YHfPt6 in Cmmm, ordered variant in Cmmm; r2SCAN; density: 18.00 g/cm^3; mean nearest-neighbor separation: 2.823 angstrom; unit cell dimension a: 5.721 angstrom; b-axis length: 17.14 angstrom; cell length c: 8.116 angstrom
Bi3SbV4O16 in P2, biaxially strained by -0.8% in the (100) plane; PBEsol (remark: doubtful); directionally averaged hole effective mass (harmonic mean): 1.567 m₀
SnGe4S3Te2 in R3m; r2SCAN; directionally averaged hole effective mass (harmonic mean): 0.368 m₀
TiPdCuIn in F-43m; PBEsol (remark: without LO-TO splitting); highest Γ-point phonon frequency: 203 1/cm
TlVF6 in R-3, cell parameters taken from TlCrF6; r2SCAN (remark: doubtful); calculated band gap: 1.76 eV
Pd2NiSn4 in R-3m, +4.5% strain applied along the [1-100] axis; MS1; D(E) averaged from about 0.2 eV below to about 0.2 eV above EF: 0.356 states/eV per atom
Zr2Nb3Cr in R-3m; LDA; D(E) averaged from about 0.2 eV below to about 0.2 eV above EF: 1.603 states/eV per atom
monoclinic NiWO4; PBEsol; conduction-band effective mass: 0.84 m₀
Os2B3 in P63/mmc; MS-B86bl; D(E) averaged from about 0.2 eV below to about 0.2 eV above EF: 0.183 states/eV per atom
W2TiS5Te in Cm; HLE17; calculated minimum direct band gap: 0.422 eV
PrRhNiGeSb in P4/nmm, cell parameters taken from PrRhNiSnSb; PBEsol; net magnetic moment μ: 0.47 Bohr magnetons per atom
SiH4 in C2/c, under 8 GPa pressure; PBEsol+D3 (remark: doubtful: it relaxed to a cell whose proportions differ from the given one's by over 8%); mean atomic volume: 7.3 Å3/atom
ZrVNi2Ge4 in P4mm; SevenNet-l3i5 (machine-learned potential); formation energy from the elements: -0.44 eV/atom
Mg2HgZnSe3S in Cm; r2SCAN; calculated minimum direct band gap: 1.706 eV
UWN4 in P4/mmm, biaxially strained by +1.5% in the (001) plane; r2SCAN; mean atomic volume: 11.2 Å3/atom
Fr3CsBrCl3 in Amm2; PBEsol (remark: without LO-TO splitting); highest Γ-point phonon frequency: 128 1/cm
Ti2V6SiGe3 in C2; MACE-MPA-0 (machine-learned potential); arithmetic mean of the Voigt and Reuss shear moduli: 79.02 GPa; Hill-averaged Young's modulus: 201.6 GPa; ν (Hill average): 0.275; longitudinal sound velocity vl (polycrystalline): 6.409 km s⁻¹; vt (polycrystal): 3.568 km s⁻¹; Debye temperature from elastic constants: 485.9 K
Hf2OsAl3 in P63/mmc; HSE06; mean atomic volume: 16.7 Å3/atom
MgSnSTe in Amm2; PBEsol; mean atomic volume: 25.9 Å3/atom
B2S2O9 in C2; HSE06+BSE; lowest direct exciton binding energy: 2.398 eV; lowest optically allowed excitonic transition energy: 7.109 eV; real part of the complex refractive index at 589 nm with excitonic effects: 1.677
In5Ga3Te8 in Pm; SCAN (remark: doubtful: it includes the strain energy of another functional's geometry); formation energy from the elements: -0.27 eV/atom
LaCu6As2 in P4/mmm; PET-OMAD-S (machine-learned potential); bulk modulus: 102 GPa
MnFeCo3Ni3 in Cmmm; SevenNet-l3i5 (machine-learned potential); formation energy from the elements: -0.03 eV/atom
LaInS2 in R-3m, under 0.5 GPa pressure; HSE06; unit cell dimension a: 4.230 angstrom; cell length c: 22.23 angstrom; density: 4.597 g/cm^3; mean nearest-neighbor separation: 2.982 angstrom; shortest In–X distance (X in the first shell): 3.262 angstrom; maximum first-shell bond length around indium: 3.262 angstrom
Pb5HgSSe5 in R3; r2SCAN; mean atomic volume: 34.5 Å3/atom
MgZnSe2 in I-42d; MS1; directionally averaged hole effective mass (harmonic mean): 0.429 m₀
ZnInF6 in R-3; LDA; D(E) averaged from about 0.2 eV below to about 0.2 eV above EF: 1.328 states/eV per atom
Fe7Co5PtNi in P4mm; PBEsol+SOC; D(E) averaged from about 0.4 eV below to about 0.4 eV above EF: 0.997 states/eV per atom; maximum local spin moment: 2.851 μB; highest atom-resolved orbital moment mL in absolute value: 0.072 μB
BiSF in P63mc; r2SCAN+D3(BJ); directionally averaged hole effective mass (harmonic mean): 0.708 m₀; arithmetic mean of the Voigt and Reuss shear moduli: 18.71 GPa; Hill-averaged Young's modulus: 50.72 GPa; elastic stiffness constant C11: 111.2 GPa; elastic stiffness constant C12: 48.48 GPa
TiMn2Cd in P4/mmm; MACE-MPA-0 (machine-learned potential); mean atomic volume: 15.6 Å3/atom
Ni2Ge in P-62m, biaxially strained by -2% in the (0001) plane; PBEsol; mean atomic volume: 11.6 Å3/atom
Al2Se3 in Pna21; PBE0; calculated band gap: 2.54 eV [expt.: Al2Se3 (α): band gap 3.1 eV]